monoclinic copper indium aluminum oxide Cu2InAlO4 [P2/m, No. 10] (pressurized to 4.5 GPa) was studied in DFT-LDA, where its mean electron mass equals 0.58 electron masses. Within SevenNet-0 (machine-learned potential), monoclinic Sc3Au2Zn4 intermetallic [C2/m, No. 12] is found to have a lowest optical phonon at the zone centre (negative if imaginary) of 30.71 cm⁻¹. trigonal NiSrSO6 [P312, No. 149] was studied in HSE, where its mean electron mass equals 2.84 electron masses. orthorhombic GdCu2 intermetallic [Imma, No. 74] ((001) plane strained biaxially by +1.5%) was studied in HSE, where its computed band gap equals 0.00 eV. rhombohedral MoPt3 intermetallic [R-3m, No. 166] was studied in GGA-PBEsol, where its density of states within about 0.2 eV of the Fermi level equals 0.877 states/eV per atom, its mean Fermi velocity equals 4.934 10⁵ m/s, its shear modulus (Hill average) equals 91.50 GPa, its Young's modulus (Hill average) equals 248.0 GPa, its elastic constant C11 equals 427.9 GPa and its elastic constant C12 equals 259.3 GPa. tetragonal HgCu2SiSe4 [I-42m, No. 121] was studied in r²SCAN0, where its computed smallest direct gap equals 1.897 eV. Mn2Ni2Au [P4/mbm] (on the lattice of Ti2Ni2Au) was studied in OFR2, where its density of states within about 0.2 eV of the Fermi level equals 0.634 states/eV per atom, its spin polarisation near the Fermi level equals -20.75 % and its largest spin moment on one atom equals 3.689 μB. VRhCoPd [Pmmm] was studied in GGA-PBEsol (remark: doubtful), where its lowest optical phonon at the zone centre (negative if imaginary) equals 76.74 cm⁻¹.